| compound | symmetry | system | theory | remark | result |
|---|---|---|---|---|---|
| amorphous multicomponent oxide with In, Ga and Zn cations in a mole ratio of 1:3:6 | - | In atom (neighbours O at 2.05, 2.08, 2.16, 2.22 and 2.22 Å; nearest metal Zn at 2.97 Å; 2.37 Å from the defect) at an O vacancy (charge +2; the missing O was bonded to 1 In and 3 Zn; nearest metals Zn at 2.2 Å, Zn at 2.2 Å, Zn at 2.3 Å, In at 2.4 Å and Zn at 3.0 Å) | r²SCAN | such values missed their lab check, which had only other elements; a learned potential made the glass; includes a lasting rearrangement of the glass | ¹¹⁵In quadrupolar coupling constant C_Q -272 MHz; asymmetry η<sub>Q</sub> of the quadrupole coupling tensor 0.49 |
| HfZrO4 | Pc | La on Zr's site next to a vacancy of O, polar orthorhombic phase, Hf and Zr in alternate (001) planes, charge 0, spin 1/2, on the O site with 1 Hf and 2 Zr at a mean 2.11 Å, about C1 symmetry, nucleus: La with 7 O at 2.30 to 2.81 Å, part of the defect, 3.71 Å from the atom with the most spin | PBEsol on HSE06 geometries | - | Voronoi spin population of the atom 0.192 electrons |
| (Ge, Sn) co-doped monoclinic ZrO<sub>2</sub> (P21/c) with 3.12% Ge and 3.12% Sn on the cation sites | - | zero external stress, random alloy modelled by one Zr<sub>30</sub>GeSnO<sub>64</sub> SQS | r²SCAN+rVV10 | - | mean net Bader charge of Ge 2.51 e; mean net Bader charge of Zr 2.68 e; mean net Bader charge of Sn 2.60 e; mean net Bader charge of O -1.34 e |
| amorphous indium-gallium oxide (1:2 In:Ga) | - | O atom (bonded to 2 In and 2 Ga; 3.02 Å from the defect) at interstitial H (charge +1; as a hydroxyl; nearest metals Ga at 2.4 Å, In at 2.6 Å, In at 2.7 Å, In at 3.0 Å and Ga at 3.1 Å) | r²SCAN | such values missed their lab check; a learned potential made the glass | electric quadrupole coupling constant C_Q of the O-17 nucleus 3.16 MHz; asymmetry η<sub>Q</sub> of the quadrupole coupling tensor 0.40 |
| 4H-SiC | - | Si<sub>C</sub>-Mg<sub>Si</sub> pair, 4H polytype, charge +3, spin 1/2, on the quasi-cubic site of C and the quasi-cubic site of Si, about Cs symmetry, nucleus: Si with 4 C at 1.88 to 1.93 Å, 2.93 Å from the atom with the most spin | r²SCAN on HSE06 geometries | the isotropic part lacks core polarization | A<sub>iso</sub>(²⁹Si) -21.9 MHz; ²⁹Si anisotropic hyperfine parameter b (with A∥ = a + 2b) -1.87 MHz |
| SiO<sub>2</sub>/Si<sub>0.75</sub>Ge<sub>0.25</sub>(001) strained to Si | - | Si dangling bond (backed by two Si and one Ge, a model of the Pb1 centre) near the interface, 1.0 Å into the Si0.75Ge0.25 from interface 1, total charge 0, reaction: Si-Cl + H2O → Si-OH + HCl | RPBE + transition-state theory with a kT/h prefactor | one path at one site in one model; an end point may not be fully relaxed; not checked against measurements | log10 of the ZPE-corrected forward rate constant in s⁻¹ at 125 °C -5.1; log10 of the ZPE-corrected forward rate constant in s⁻¹ at 400 °C 2.5; log10 k_−1 (k_−1 in s⁻¹, reverse step, ZPE-corrected) at 125 °C 2.6; log10 k_−1 (k_−1 in s⁻¹, reverse step, ZPE-corrected) at 400 °C 7.0 |
| amorphous In-Ga-Zn oxide (In:Ga:Zn = 5:1:6) | - | O atom (bonded to 2 In and 1 Ga; 2.99 Å from the defect) at an O vacancy with one H 3.2 Å away (charge -1; as H on metal; the missing O was bonded to 1 In, 1 Ga and 1 Zn; the metals nearest to the vacant site are In at 1.7 Å, In at 2.0 Å, In at 2.3 Å, Zn at 2.3 Å and Zn at 3.7 Å) | r²SCAN | such values missed their lab check; a learned potential made the glass; the structure isn't a minimum in HSE06; metals trap two of the electrons, and in HSE06 such forms are almost never as stable as charge +1 | electric quadrupole coupling constant C_Q of the O-17 nucleus -4.33 MHz; asymmetry η<sub>Q</sub> of the quadrupole coupling tensor 0.78 |
| zinc blende AlP | - | point defect Pt<sub>Al</sub> | r²SCAN | this charge state isn't settled | Q<sub>Bader</sub>(Pt), q = +1 -0.24 e; Q<sub>Bader</sub>(Pt), q = 0 -0.28 e; Q<sub>Bader</sub>(Pt), q = -1 -0.30 e |
| Ru(0001) with 1 ML of H in fcc sites | - | S atom (in a molecule with no bond to the surface; bonded to H and C) of intact adsorbed PhSH, adsorption density 0.99 nm⁻² | r²SCAN+rVV10 | - | S–H bond length 1.34 angstrom; S–C bond length 1.76 angstrom; z coordinate relative to the highest non-hydrogen atom of the slab without adsorbate 3.6 angstrom |
| bare Al(111) | - | N atom (in C6H18N3Sn; bonded to 2 C and Sn, and to Al of the surface; one of 2 alike) of reacted Sn(NMe2)4 (split into C6H18N3Sn (on Al) and C2H6N (on Al)), coverage 0.91 per nm² | r²SCAN on r²SCAN+rVV10 geometries | other products may be lower | ground-state Bader charge of N -1.44 e; Bader charge of N with the core hole (hole charge included) -1.30 e; screening electrons gained by the adsorbate with the core hole (Bader count, which overstates charge transfer) 0.58 |
| pristine MgO (100) facet | - | C atom (in C5HF6O2; bonded to 3 F and C; one of 2 alike) of reacted hexafluoroacetylacetone (enol) (split into C5HF6O2 (on Mg) and H (on O)), adsorption density 0.71 nm⁻² | PBEsol ΔSCF on r²SCAN+rVV10 geometries | not checked against measurements; other products may be lower; less sure, as electrons probably drifted into a level that the hole pulls down | C 1s BE shift relative to the free Hhfac molecule (C bonded to 3 F and C), 2-atom average -1.79 eV |
| reaction MoH2(EtCp)2* → MoH2(cyclo[C(CHCH3)CHCHCHCH])(EtCp)* + H* on Mo(110) precovered with 9.1 NH per nm² | - | slab area 1.75 × 10⁻¹⁴ cm² per cell | r²SCAN+rVV10//rev-vdW-DF2 | the same calculation in rev-vdW-DF2 missed its lab check on clean surfaces' barriers; the layer has a lower arrangement that the search missed; the layer rearranges into a higher form than its reference, and a lower one may exist | apparent activation barrier, referenced to the gas-phase reactant -2.29 eV; ΔE<sub>a</sub>,app (covered − clean), with gas-phase reference states 2.63 eV |